Fe2Pd6Ag [C2/m, no. 12]
functional: PET-OMat-S (machine-learned potential)
remark: without LO-TO splitting
ω_max(Γ): 213 1/cm

La2SbSe [R-3m]
functional: SevenNet-0 (machine-learned potential)
remark: without LO-TO splitting
ω_max(Γ): 130 1/cm

Ga5N2As2Sb [R3m, no. 160]
functional: MACE-MPA-0 (machine-learned potential)
remark: without LO-TO splitting
ω_max(Γ): 548 1/cm

TiNiSi2 [P4/nmm, no. 129]
functional: PET-OMat-S (machine-learned potential)
remark: without LO-TO splitting
ω_max(Γ): 384 1/cm

VNi5 [C2/m, no. 12]
functional: PBEsol
remark: without LO-TO splitting
ω_max(Γ): 285 1/cm

Pt2Ag3 [P42/m, no. 84]
functional: EAM (force field)
remark: without LO-TO splitting
ω_max(Γ): 192 1/cm

SrThCl6 [R-3]
functional: PET-OMat-S+D3(BJ) (machine-learned potential)
remark: without LO-TO splitting
ω_max(Γ): 301 1/cm

Ta2Mn [I4/mmm, no. 139]
functional: MACE-MPA-0 (machine-learned potential)
remark: without LO-TO splitting
ω_max(Γ): 221 1/cm

In2TeS [Pmn21, no. 31]
functional: r²SCAN
remark: doubtful: it relaxed to a cell whose proportions differ from the given one's by over 8%; without LO-TO splitting
ω_max(Γ): 308 1/cm

MgB2S4 [I4/m, no. 87]
functional: PBEsol
remark: without LO-TO splitting
ω_max(Γ): 792 1/cm

SrMn2F6 [C2/m, no. 12]
functional: CHGNet 0.3.0 (machine-learned potential)
remark: not the ground state; without LO-TO splitting
ω_max(Γ): 370 1/cm

Hf2NbGe [P4/mmm, no. 123]
functional: MACE-MPA-0 (machine-learned potential)
remark: without LO-TO splitting
ω_max(Γ): 185 1/cm

NiAgAl2 [P4/mmm]
functional: PBEsol
remark: without LO-TO splitting
ω_max(Γ): 333 1/cm

MgY2Sc [P4mm, no. 99]
functional: PET-OMat-S (machine-learned potential)
remark: without LO-TO splitting
ω_max(Γ): 223 1/cm

Ag2GaAl6 [C2/m, no. 12]
functional: PET-MAD-S 1.6 (machine-learned potential)
remark: doubtful; without LO-TO splitting
ω_max(Γ): 290 1/cm

Mg2YGa4 [C2/c]
functional: PBEsol
remark: without LO-TO splitting
ω_max(Γ): 279 1/cm

Ca2Pd2Cu [Immm, no. 71]
functional: PBEsol
remark: without LO-TO splitting
ω_max(Γ): 224 1/cm

Fe5Pt2PdNi2 [P4/mmm, no. 123]
functional: PET-OMat-S (machine-learned potential)
remark: without LO-TO splitting
ω_max(Γ): 269 1/cm

IrNiCu2 [P4mm, no. 99]
functional: SevenNet-l3i5 (machine-learned potential)
remark: without LO-TO splitting
ω_max(Γ): 208 1/cm

YMnFeSi2 [I-4m2, no. 119]
functional: PET-OMat-S (machine-learned potential)
remark: without LO-TO splitting
ω_max(Γ): 397 1/cm

Hg3ZnSe4 [I-42m]
functional: PET-MAD-S 1.6 (machine-learned potential)
remark: without LO-TO splitting
ω_max(Γ): 198 1/cm

Fe2Pd3Ni [C2/m, no. 12]
functional: EAM (force field)
remark: without LO-TO splitting
ω_max(Γ): 248 1/cm

Mg3Y3Ir2Au [P-62m, no. 189]
functional: PBEsol
remark: without LO-TO splitting
ω_max(Γ): 306 1/cm

MgScIr2Ga2 [P-3m1]
functional: PET-OMat-S (machine-learned potential)
remark: without LO-TO splitting
ω_max(Γ): 353 1/cm